Mg2NiPt9 (space group P4/mmm, tetragonal)
functional: HISS
mean density of states in a window of roughly ±0.4 eV centred on E_F: 0.616 states/eV per atom

NbZr3Se5Te3 (space group P3m1), on the lattice of NbMo3Se5Te3
functional: HSE06+D3(BJ)
mean density of states in a window of roughly ±0.4 eV centred on E_F: 0.570 states/eV per atom

TiFe6Ge4Si2 (space group P6/mmm), +3% uniaxial strain along [1-100], other dimensions held
functional: HSEsol
remark: doubtful: the run may have ended in a false, metastable or unconverged electronic or spin state
mean density of states in a window of roughly ±0.4 eV centred on E_F: 0.324 states/eV per atom
maximum atom-resolved spin moment: 2.717 μ_B

GeIrV (space group P-42m, tetragonal), lattice fixed to that of TaIrGe
functional: GAM
mean density of states in a window of roughly ±0.4 eV centred on E_F: 0.694 states/eV per atom

S5Se2TeZr4 (space group P3m1, trigonal), under an applied pressure of 2 GPa
functional: r²SCAN+D3(BJ)
remark: doubtful: the average over energy may be far from the value at the Fermi level itself, and can even change the other way
mean density of states in a window of roughly ±0.4 eV centred on E_F: 0.378 states/eV per atom

C7Si4V3 (space group R3m, rhombohedral), under an applied pressure of 7.5 GPa
functional: r²SCAN
mean density of states in a window of roughly ±0.4 eV centred on E_F: 0.300 states/eV per atom

As3Bi3Nb4Ta2 (space group Cm, monoclinic), (100) biaxial strain, ε = +1.5%
functional: r²SCAN
mean density of states in a window of roughly ±0.4 eV centred on E_F: 0.409 states/eV per atom
strain energy: 6.716 meV/atom
⟨σ_∥⟩ (tension positive): 3.579 GPa

Lu2SiZn3 (space group Fmmm, orthorhombic), lattice fixed to that of Sc2Zn3Si
functional: optB88-vdW
mean density of states in a window of roughly ±0.4 eV centred on E_F: 0.472 states/eV per atom

Bi2In9Sn (space group P4/mmm, tetragonal), (001) biaxial strain, ε = +1%
functional: LDA
mean density of states in a window of roughly ±0.4 eV centred on E_F: 0.506 states/eV per atom

Hf3Se8Ti (space group R-3m, rhombohedral), under an applied pressure of 1.5 GPa
functional: vdW-DF2
mean density of states in a window of roughly ±0.4 eV centred on E_F: 0.195 states/eV per atom

Al4Co2Ir3 (space group Pmmm, orthorhombic), uud state
functional: r²SCAN
mean density of states in a window of roughly ±0.4 eV centred on E_F: 0.521 states/eV per atom
spin polarization around the Fermi energy: -13.12 %
maximum atom-resolved spin moment: 2.214 μ_B

MoSi4W (space group P4/nmm, tetragonal)
functional: r²SCAN
mean density of states in a window of roughly ±0.4 eV centred on E_F: 0.089 states/eV per atom

AgAlAu (space group Fmm2, orthorhombic)
functional: r²SCAN
mean density of states in a window of roughly ±0.4 eV centred on E_F: 0.232 states/eV per atom

Cu2Ir4TiZr (space group P4/mmm, tetragonal), under an applied pressure of 2 GPa
functional: SOGGA
mean density of states in a window of roughly ±0.4 eV centred on E_F: 0.728 states/eV per atom

AgCuIn (space group P-6m2, hexagonal), under an applied pressure of 9 GPa
functional: r²SCAN
mean density of states in a window of roughly ±0.4 eV centred on E_F: 0.197 states/eV per atom

Cu4In4Mg3Pb3 (space group Cm, monoclinic), 88% unlike-species pairs, Cm ordering
functional: GGA-PBEsol
mean density of states in a window of roughly ±0.4 eV centred on E_F: 0.351 states/eV per atom

Nb3Se8Zr (space group R-3m, rhombohedral), (0001) biaxial strain, ε = +1.2%
functional: HSE
mean density of states in a window of roughly ±0.4 eV centred on E_F: 0.378 states/eV per atom

PbPd4Sc4Sn (space group P4/mbm, tetragonal)
functional: GGA-PBEsol
mean density of states in a window of roughly ±0.4 eV centred on E_F: 0.514 states/eV per atom
total-energy difference E − E(ordered P4/m): 1.834 meV/atom

AgC4As3 (space group Ima2)
functional: LDA
mean density of states in a window of roughly ±0.4 eV centred on E_F: 0.262 states/eV per atom

BaO8V5 (space group P4/m, tetragonal)
functional: r²SCAN
mean density of states in a window of roughly ±0.4 eV centred on E_F: 0.280 states/eV per atom

NbW3Se8 (space group Pmm2)
functional: LDA
mean density of states in a window of roughly ±0.4 eV centred on E_F: 0.296 states/eV per atom

Co9Hf2Ta (space group R-3m, rhombohedral)
functional: LAK
mean density of states in a window of roughly ±0.4 eV centred on E_F: 1.276 states/eV per atom

Ni7AuAl4 (space group Pm)
functional: r²SCAN+rVV10
mean density of states in a window of roughly ±0.4 eV centred on E_F: 0.527 states/eV per atom

C2In12NP3 (space group P1, triclinic), (001) biaxial strain, ε = -1.2%
functional: HSE03
mean density of states in a window of roughly ±0.4 eV centred on E_F: 0.228 states/eV per atom